First-principles data

Compound, Space group, Case, Functional, Average nearest-neighbor outward relaxation at the defect site [Å], Maximum host-atom displacement [Å]
PtPdSi₂, "P2₁/m, no. 11", "neutral Pd vacancy, 32-atom supercell", DFT-PBE, -0.101, 0.259
tetragonal SiS2, I-42d, "neutral S vacancy, 24-atom cell", DFT-PBEsol, -0.335, 0.501
ordered Ti₀.₅Zr₀.₅N, "P4/mmm, no. 123", "neutral Ti vacancy, 32-atom supercell", DFT (r2SCAN), 0.134, 0.136
CoNiSi₄, "R3̄m, no. 166", "neutral Si vacancy (10-fold site), 24-atom supercell", DFT-PBEsol, -0.003, 0.022
Cd₃ZnTe₂Se₂, "Cmm2, no. 35", "neutral Cd vacancy (site 1 of 2), 32-atom supercell", DFT-PBE, -0.212, 0.324
ordered CdTe₀.₅S₀.₅, "P4̄m2, no. 115", "neutral S antisite on the Te site, 32-atom supercell", DFT-PBEsol, -0.214, 0.215
Pt₂AgZn, "Pmmm, no. 47", "neutral Zn vacancy, +1% biaxial strain in the (100) plane ({100} in the parent tetragonal cell), 32-atom supercell", DFT-PBEsol, -0.033, 0.112
WMoCuAl₅, "P4/mmm, no. 123", "neutral Mo antisite on the Cu site, 32-atom supercell", DFT-PBE, 0.022, 0.061
CdHgZnSe₃, "Imm2, no. 44", "neutral Hg vacancy, 30-atom supercell", DFT-PBEsol, -0.269, 0.329
HfZrTiN₃, "P3m1, no. 156", "neutral N vacancy (next to 3 Hf and 3 Ti), 24-atom supercell", DFT-PBE, 0.049, 0.080
Ti2Ge2SeS, P4mm, "neutral Ge-on-Ti antisite (next to 4 Ge, 1 S and 4 Se), 24-atom cell", DFT (LDA), 0.053, 0.132
Ti₂W₃CN₄, "P3m1, no. 156", "neutral Ti vacancy (site 1 of 2), 40-atom supercell", DFT-PBEsol, 0.086, 0.222
Ga3Al2Sb5, Cm, "neutral Sb vacancy (site 4 of 5), 30-atom cell", DFT-PBE, -0.328, 0.793
Pb₄SnTe₅, "C2/m, no. 12", "neutral Pb vacancy (site 2 of 2), 30-atom supercell", DFT-PBEsol, 0.002, 0.176
InGaPAs, "R3m, no. 160", "neutral In vacancy, 28-atom supercell", DFT-PBEsol, -0.455, 0.573
In₂AlSbAs₂, "P3m1, no. 156", "neutral Sb antisite on the Al site, 24-atom supercell", DFT-PBEsol, 0.192, 0.262
Ga₅Al₂Sb₇, "Imm2, no. 44", "neutral Ga vacancy (site 2 of 3), 28-atom supercell", DFT-PBEsol, -0.389, 0.521
In₃AlP₂Sb₂, "R3m, no. 160", "neutral In antisite on the P site (next to 3 Al and 1 In), 32-atom supercell", DFT-PBEsol, 0.096, 0.207
MgCu, "P4mm, no. 99", "neutral Cu vacancy (14-fold site), 24-atom supercell", DFT-PBEsol, -0.054, 0.201
SnPtSSe₃, "P3m1, no. 156", "neutral Pt vacancy, 24-atom supercell", PBE+D3(BJ), -0.186, 0.357
RuTe₂, "Pa3̄, no. 205", "neutral Ru antisite on the Te site, 24-atom supercell", DFT (r2SCAN), -0.146, 0.150
ordered Hf₀.₅Zr₀.₅S₂, "P3̄m1, no. 164", "neutral S vacancy (next to 3 Hf), biaxial ε∥ = +1.5% on (0001), 24 atoms/cell", PBE+D3(BJ), 0.078, 0.082
ThHf₂O₆, "P3̄1m, no. 162", "neutral O vacancy, 27-atom supercell", DFT (r2SCAN), 0.018, 0.075
Fe₃Sn, "Fm3̄m, no. 225", "neutral Fe vacancy (next to 4 Fe and 4 Sn), 32-atom supercell", DFT-PBEsol, -0.082, 0.208